Q: What does r²SCAN give for an O vacancy holding one H in amorphous InGaZnO4 of low density (4.75 g/cm³) (Fermi level at the conduction band minimum, against ½O2 and ½H2) (remark: a learned potential made the glass; not checked against measurements; some of its traps are shallow in r2SCAN, and may ionise in a larger cell)?
A: The standard deviation over sites of the formation energy (charge -1) is 0.51 eV.